DFT results

* In5Ga3As8 (space group Pmm2), Pmm2 ordering, 54% unlike pairs: r²SCAN calculated lowest direct band-gap energy E_dir 0.173 eV
* MgGa2Se2S2 (space group C2): r²SCAN calculated lowest direct band-gap energy E_dir 2.099 eV
* RuSe2 (space group Pa-3): rev-vdW-DF2 calculated lowest direct band-gap energy E_dir 0.544 eV
* MoS3 (space group Pbcn): GGA-PBEsol calculated lowest direct band-gap energy E_dir 1.026 eV
* Y4GaInN6 (space group C2/m): mBEEF calculated lowest direct band-gap energy E_dir 2.034 eV
* La2YBiO4Te2 (space group Amm2), -3% uniaxial strain along [010], other dimensions held: HSE calculated lowest direct band-gap energy E_dir 2.045 eV
* Cd7Se3Te4 (space group R3m): HSE calculated lowest direct band-gap energy E_dir 1.032 eV
* Mo2W2S7Te (space group P3m1), under uniaxial strain of -0.8% in the [11-20] direction: TM calculated lowest direct band-gap energy E_dir 1.223 eV
* HfTi3O8 (space group Cm): GW (G0W0@PBE) calculated lowest direct band-gap energy E_dir 4.137 eV
* C10H8N2S2 (space group P21/c), at 3 GPa: HISS calculated lowest direct band-gap energy E_dir 3.962 eV, hole effective mass (harmonic mean over directions) 0.970 m0
* CdGeO3 (space group R-3c): HSE06+D3(BJ) calculated lowest direct band-gap energy E_dir 2.813 eV
* C7H7NO3S (space group P-1), under an applied pressure of 6 GPa: GW (G0W0@r2SCAN) calculated lowest direct band-gap energy E_dir 3.782 eV